Computed values

Q: What does DFT (r2SCAN) give for ScYSrTe4 (space group #10)?
A: The share of the positive part of the expansion at 300 K that modes with a negative Grüneisen parameter cancel, by r2SCAN is 1 % and the mean linear thermal expansion at 300 K in the full quasi-harmonic approximation by r2SCAN is 14.4 10⁻⁶/K.